Calculations on Cs4ZnSe3(001) surface [P2_1/m, #11] with r2SCAN yield a surface energy per unit area of 0.12 J m-2.
With r2SCAN, we obtain for KAlAs2S5(-111) surface [P1, #1] a surface energy per unit area of 0.28 J m-2.
With r2SCAN, we obtain for the (021) surface of NaAg2MgZnGa3S8 [P2] a surface energy per unit area of 0.45 J m-2.
With r²SCAN+rVV10, we obtain for MgInAlS4(100) surface [Pnma, #62] a surface energy per unit area of 0.59 J m-2.
Calculations on CsRbCd2Cl6(011) surface [Pmn2_1, #31] with r²SCAN+rVV10 yield a surface energy per unit area of 0.33 J m-2.
With r2SCAN, we obtain for the (010) surface of CdBe2Se3 [Fdd2] a surface energy per unit area of 0.40 J m-2.
With r²SCAN+rVV10, we obtain for Ba3Sc4O9(01-15) surface [R-3, #148] a surface energy per unit area of 1.36 J m-2.
With r2SCAN, we obtain for RbAgMgSnO4(101) surface [P2_1/c, #14] a surface energy per unit area of 0.57 J m-2.